Simulation summary

With Kwant, on bands from HSE06 with spin-orbit coupling, we obtain for rhombohedral Ag3TaTe3Se (R3m, #160) (donors: 5, acceptors: 5, bias: 0.3) (remark: or more, for an indirect gap, without phonons) a tunnelling resistance at zero bias of 5 log₁₀ of Ω cm².